Simulation summary

With HSE06, we obtain for the (001) surface of CsTlF2 [C2/m] (5.4 Å film) a calculated smallest valence-to-conduction band gap at the same k-point of 5.246 eV.
Calculations on the (100) surface of titanium orthosilicate [P-421m] (10.9 Å thick film) with HSE12 yield a calculated smallest valence-to-conduction band gap at the same k-point of 4.169 eV.
Calculations on the (010) surface of CuSnSbSe3 [P21/m] (6.0 Å thick film) with HSE06 yield a calculated smallest valence-to-conduction band gap at the same k-point of 1.433 eV.
Calculations on the (010) surface of InGa2BAs4 [Cm] (5.9 Å thick film) with HSE03 yield a calculated smallest valence-to-conduction band gap at the same k-point of 0.628 eV.
With r2SCAN+rVV10, we obtain for the (010) surface of LiSrAs [Pnma] (4.5 Å thick film) a calculated smallest valence-to-conduction band gap at the same k-point of 0.802 eV.
Calculations on the (001) surface of ScCuSe2 [C2/m] (11.7 Å thick film) with HSE12s yield a calculated smallest valence-to-conduction band gap at the same k-point of 1.898 eV.
With HSEsol, we obtain for the (11-20) surface of KLi2AsBr6 [R-3] (10.0 Å film) a calculated smallest valence-to-conduction band gap at the same k-point of 3.388 eV.
With r2SCAN+D3(BJ), we obtain for a 2D slab of tellurium disulfide [C2] (number of layers: 1) a calculated smallest valence-to-conduction band gap at the same k-point of 2.443 eV.
With HSE06+D3, we obtain for a 2D slab of Li2TeCl6 [P-31m] (number of layers: 1) a calculated smallest valence-to-conduction band gap at the same k-point of 3.925 eV and an orientationally averaged effective hole mass (harmonic average) of 3.316 m_0.
Calculations on Ca3PbH2 [Cmcm] with HSE06 yield a calculated smallest valence-to-conduction band gap at the same k-point of 0.524 eV.
With r2SCAN+D3(BJ), we obtain for the (010) surface of double perovskite La2ZnPtO6 (8.6 Å thick film) a calculated smallest valence-to-conduction band gap at the same k-point of 0.683 eV.
With EV93, we obtain for Rb2NiS2 [Immm] a calculated smallest valence-to-conduction band gap at the same k-point of 1.115 eV.
Calculations on the (001) surface of calcium orthosilicate [C2/c] (11.9 Å thick film) with HISS yield a calculated smallest valence-to-conduction band gap at the same k-point of 6.383 eV.
Calculations on the (100) surface of CdHg2ZnS4 [I-42m] (14.3 Å thick film) with HISS+SOC yield a calculated smallest valence-to-conduction band gap at the same k-point of 2.090 eV.
With r2SCAN, we obtain for the (110) surface of CdSnBi2 [I-42d] (7.1 Å film) (remark: doubtful: the gap is so narrow that the bands may be crossed or inverted) a calculated smallest valence-to-conduction band gap at the same k-point of 0.412 eV.
Calculations on the (010) surface of LuYO4 [Cm] (3.6 Å thick film) with HSEsol+SOC yield a calculated smallest valence-to-conduction band gap at the same k-point of 4.146 eV.
With HSE06, we obtain for the (010) surface of HgZn3Te4 [Cm] (10.9 Å thick film) a calculated smallest valence-to-conduction band gap at the same k-point of 2.018 eV.
Calculations on the (010) surface of In5PAs3Sb [Imm2] (8.7 Å thick film) with r2SCAN yield a calculated smallest valence-to-conduction band gap at the same k-point of 0.969 eV.
With HSE06+D3, we obtain for a 2D slab of HfZrSnS6 [R3] (number of layers: 1) a calculated smallest valence-to-conduction band gap at the same k-point of 2.087 eV.
With HSE06+D3, we obtain for a 2D slab of InAlCl6 [C2] (2L) a calculated smallest valence-to-conduction band gap at the same k-point of 5.467 eV.
Calculations on the (001) surface of orthorhombic TlO4Cl [Pnma] (3.7 Å film) with HSE06 yield a calculated smallest valence-to-conduction band gap at the same k-point of 5.924 eV.
Calculations on the (001) surface of foordite tin niobate (11.1 Å thick film) with r2SCAN+D3(BJ) yield a calculated smallest valence-to-conduction band gap at the same k-point of 2.607 eV.
With PBEsol, we obtain for the (010) surface of CsSnF3 [Pnma] (9.0 Å film) a calculated smallest valence-to-conduction band gap at the same k-point of 3.947 eV.
Calculations on the (001) surface of lithium hexafluorogermanate [P42/mnm] (8.8 Å thick film) with GW (G0W0@r2SCAN) (remark: doubtful) yield a calculated smallest valence-to-conduction band gap at the same k-point of 11.54 eV.
With GW (G0W0@r2SCAN), we obtain for the (11-20) surface of KBiSTe [R3m] (6.4 Å thick film) a calculated smallest valence-to-conduction band gap at the same k-point of 2.740 eV.
Calculations on the (100) surface of Sc2S2Se [Immm] (11.1 Å thick film) with GAM yield a calculated smallest valence-to-conduction band gap at the same k-point of 1.379 eV.
With HISS+SOC, we obtain for the (100) surface of RuSeTe [P21/c] (12.3 Å thick film) a calculated smallest valence-to-conduction band gap at the same k-point of 1.925 eV.
Calculations on the (11-20) surface of In4P2AsSb [P3m1] (8.6 Å film) with r2SCAN yield a calculated smallest valence-to-conduction band gap at the same k-point of 1.412 eV.
Calculations on Na2ZnSiSe4 [I-4] with HISS yield a calculated smallest valence-to-conduction band gap at the same k-point of 3.686 eV.
With r2SCAN, we obtain for the (11-20) surface of GaAl3P2As2 [P3m1] (5.9 Å film) a calculated smallest valence-to-conduction band gap at the same k-point of 1.429 eV.
With HISS, we obtain for a 2D slab of AsSBr [P21/m] (3L) a calculated smallest valence-to-conduction band gap at the same k-point of 2.315 eV.
With HISS, we obtain for the (001) surface of InCdBr3 [Pnma] (15.1 Å thick film) a calculated smallest valence-to-conduction band gap at the same k-point of 3.118 eV.